DFT results

Q: What does HISS give for CaYPS (R3m) (remark: doubtful)?
A: The electron effective mass m* is 0.32 m0.

Task: estimate the MGGAC result for Rb2AgCl7 (C2/m).
Answer: electron effective mass m* 2.07 m0

Q: What does r2SCAN give for Ba3BiAsS8 (P3m1)?
A: The electron effective mass m* is 0.27 m0.

Q: What does mBJ give for Na3Ba3AsSb2 (P-62m)?
A: The electron effective mass m* is 0.44 m0.

Task: estimate the rVV10 result for an isolated sheet of monoclinic Bi3InSb2Te9 (Cm) (1L nanosheet) (remark: doubtful).
Answer: electron effective mass m* 0.17 m0

Task: estimate the mBEEF result for monoclinic NaAuI3 (C2/m).
Answer: electron effective mass m* 0.37 m0

Q: What does r2SCAN give for orthorhombic ordered RbO2I0.25Cl0.75 (Imm2)?
A: The electron effective mass m* is 0.90 m0.

Q: What does rVV10 give for monoclinic ordered Hf0.5Zr0.5SSe (Cm) (remark: doubtful)?
A: The electron effective mass m* is 0.60 m0.

Task: estimate the PBEsol result for monoclinic FrK2Ag2AuBi2 (C2/m).
Answer: electron effective mass m* 0.17 m0

Task: estimate the PBEsol result for orthorhombic ordered Hg0.4Zn0.6Se (Imm2) (remark: doubtful: the gap is so narrow that the bands may be inverted).
Answer: electron effective mass m* 0.03 m0

Q: What does rVV10 give for a sheet of SnZnS2 (P63mc) (1 layer)?
A: The electron effective mass m* is 0.81 m0.

Task: estimate the r²SCAN+rVV10 result for tetragonal Y2Ni2O5 (P42/m).
Answer: electron effective mass m* 2.31 m0